DFT results

HSE run on Mg4CdBeS3Te3 [#8] finished: onset of strong absorption (10 per μm) = 4.199 eV, reflectance at 589 nm = 16.50 %, refractive index at 589 nm = 2.368, extinction coefficient at 589 nm = 0.000, refractive index at 193 nm = 2.429, extinction coefficient at 193 nm = 1.917
GGA-PBEsol run on Mg3Au [P31m], Ag substituting for Au, 1 in 18 finished: lattice constant a = 8.052 Å, lattice constant c = 8.462 Å, mean distance from the doped site to its 11 nearest neighbours = 2.941 Å, change in volume per atom = 0.185 %
r²SCAN run on HfPtPdCu [I-4m2], (100) surface, 4.0 Å film finished: surface energy = 2.09 J/m²
SevenNet-l3i5 (machine-learned potential) run on CaRhFeAsP [#5] finished: volume = 16.0 Å³ per atom